DFT results

Within r2SCAN, wurtzite Si0.5Ge0.5 (under 1 GPa pressure) is found to have a volume per atom of 21.1 Å³/atom.

Within LDA, CuCaTeF (P4/nmm) is found to have a volume per atom of 17.8 Å³/atom.

Within r2SCAN, ordered Sn0.25Si0.75O2 (C2/m) is found to have a volume per atom of 8.8 Å³/atom.

Within r2SCAN+D3(BJ)-ATM, Pt3LuB (P4mm) is found to have a volume per atom of 15.4 Å³/atom.

LaGaAl (P63/mmc) was studied in r2SCAN, where its volume per atom equals 24.7 Å³/atom.

Within PET-OMAD-S (machine-learned potential), ordered MgS0.5Se0.5 (I-42d) is found to have a volume per atom of 24.3 Å³/atom.

Within r2SCAN, RuNb3 (Pm-3n) is found to have a volume per atom of 17.0 Å³/atom.

Ga2PdIrSr (I-4m2) was studied in r2SCAN, where its volume per atom equals 19.4 Å³/atom.